Calculated properties

DFT (r2SCAN) gives monoclinic TiPN3 (space group C2/c) an elastic tensor component C11 of 414 GPa, an elastic tensor component C12 of 162 GPa, an elastic tensor component C13 of 145 GPa, an elastic tensor component C22 of 336 GPa, an elastic tensor component C23 of 133 GPa and an elastic tensor component C33 of 490 GPa.
DFT (r2SCAN) predicts that NASICON-type SrZr4P6O24 has an elastic tensor component C11 of 103 GPa, an elastic tensor component C12 of 13.5 GPa, an elastic tensor component C13 of 57.7 GPa, an elastic tensor component C33 of 143 GPa, an elastic tensor component C44 of 62.5 GPa and an elastic tensor component C14 of -13.5 GPa.
DFT (r2SCAN) predicts that full-Heusler GaVCo2 has an elastic tensor component C11 of 299 GPa, an elastic tensor component C12 of 168 GPa and an elastic tensor component C44 of 150 GPa.
DFT (r2SCAN) gives tetragonal CdTi2 (space group I4/mmm) an elastic tensor component C11 of 206 GPa, an elastic tensor component C12 of 32.8 GPa, an elastic tensor component C13 of 63.0 GPa, an elastic tensor component C33 of 162 GPa, an elastic tensor component C44 of 70.8 GPa and an elastic tensor component C66 of 4.6 GPa.